DFT results

In3Li2 (P4/mmm)
functional: DFT (r2SCAN)
flat-surface solar absorptance: 16 %
quasi-static Q_LSPR (−ε1/ε2) at 532 nm: 1.93
reflectance at 532 nm: 83 %
light transmittance τv of a layer of thickness 10 nm under daylight illumination: 20 %
reflectivity difference ΔR between polarisations at λ = 532 nm: 3 points
second-highest principal plasma energy divided by the highest: 1